DFT results

1. MnFe(PO4)2 [P2_1/m]: r2SCAN+U stiffness coefficient c11 126 GPa, stiffness coefficient c12 10.7 GPa, stiffness coefficient c13 39.3 GPa, stiffness coefficient c22 172 GPa, stiffness coefficient c23 -0.6 GPa, stiffness coefficient c33 153 GPa
2. Gd2Ta2O7Cl2 [C2/m]: DFT (r2SCAN) largest sphere-integrated spin magnetic moment 6.88 μ_B